DFT results

FeWN2 (P63/mmc) by r2SCAN → EFG Vzz (Fe) -1.64 ×10²¹ V/m², (Vxx − Vyy)/Vzz at the Fe site 0.00, EFG Vzz (W) -3.88 ×10²¹ V/m², (Vxx − Vyy)/Vzz at the W site 0.00, EFG Vzz (N) -0.46 ×10²¹ V/m², (Vxx − Vyy)/Vzz at the N site 0.00
rhombohedral Br6KSbTl2 (R3, no. 146) by r²SCAN+rVV10 → EFG Vzz (K) 1.21 ×10²¹ V/m², (Vxx − Vyy)/Vzz at the K site 0.00, abs(CQ) for K 1.76 MHz, highest K NQR frequency 0.880 MHz, EFG Vzz (Sb) -0.17 ×10²¹ V/m², (Vxx − Vyy)/Vzz at the Sb site 0.00